amorphous SiO2 with 4.1 Si-CH3 per nm², surface Si atom (bonded to 4 O, and to F of the adsorbate; 3.3 Å below the adsorbate-free surface's top heavy atom) beside adsorbed atomic F, coverage 0.69 per nm² by r2SCAN ΔSCF on r2SCAN+rVV10 geometries (remark: its lab check passed, but had no case like this; one small patch, and a learned potential made the glass; at best metastable, as a reacted form is lower) => core-level Si 2p3/2 binding energy (from the vacuum level of the adsorbate-free surface, calibrated to one measured line) 108.26 eV, core-level Si 2p3/2 binding-energy shift (relative to the substrate's own line) 0.17 eV, initial-state part of the Si 2p3/2 shift (relative to the substrate's own line) 0.25 eV, final-state (screening) part of the Si 2p3/2 shift (relative to the substrate's own line) -0.08 eV
adsorbate-free β-Si$_3$N$_4$(0001), surface Si atom (bonded to 3 N, and to N of the adsorbate; 0.2 Å below the adsorbate-free surface's top heavy atom; Si-N 1.62 to 1.81 Å, Si-adsorbate N 1.87 Å) beside intact adsorbed Ta(NMe2)5, adsorption density 0.67 nm⁻² by PBEsol ΔSCF on r2SCAN+rVV10 geometries (remark: its lab check passed, but had no case like this; the surface is metastable, as it has a lower form; at best metastable, as a reacted form is lower) => core-level Si 2p3/2 binding energy (from the vacuum level of the adsorbate-free surface, calibrated to one measured line) 106.74 eV, core-level Si 2p3/2 binding-energy shift (relative to the substrate's own line) 0.01 eV
H–Si(111) (one Si–H bond per top-layer atom), surface Si atom (bonded to 3 Si, and to O of the adsorbate; level with the adsorbate-free surface's top heavy atom) beside reacted acetone (turned into C3H7O (with H from the slab, on Si)), adsorption density 0.87 nm⁻² by HSE06 ΔSCF on r2SCAN+rVV10 geometries (remark: other products may be lower) => core-level Si 2p3/2 binding energy (from the vacuum level of the adsorbate-free surface, calibrated to one measured line) 104.78 eV, core-level Si 2p3/2 binding-energy shift (relative to the substrate's own line) 0.71 eV
(100) surface of Si$_{0.5}$Ge$_{0.5}$ with each dimer capped by OH at silicon and H at germanium, the groups alternating sides along the row, surface Si atom (bonded to Si and 2 Ge, and to C of the adsorbate; 1.5 Å below the adsorbate-free surface's top heavy atom) beside reacted AlMe3 (split into C2H7AlO (with OH from the slab, with no bond to the surface) and CH3 (on Si)), adsorption density 0.82 nm⁻² by r2SCAN ΔSCF on r2SCAN+rVV10 geometries (remark: its lab check passed, but had no case like this; one random arrangement of the alloy; other products may be lower) => core-level Si 2p3/2 binding energy (from the vacuum level of the adsorbate-free surface, calibrated to one measured line) 103.91 eV, core-level Si 2p3/2 binding-energy shift (relative to the substrate's own line) 0.27 eV, initial-state part of the Si 2p3/2 shift (relative to the substrate's own line) 0.04 eV, final-state (screening) part of the Si 2p3/2 shift (relative to the substrate's own line) 0.23 eV